Simulation summary

compound, symmetry, case, theory, remark, result
Zr4AlSi, I422, (101) surface, RPBE, "on the first side of (101), next to Al and Zr", barrier to splitting adsorbed N2 in RPBE 0.54 eV; energy of N2's fragments side by side in RPBE -3.48 eV
Ti11Co4Ga9, "Cmmm, No. 65", -, DFT (r2SCAN), -, theoretical band gap 0.00 eV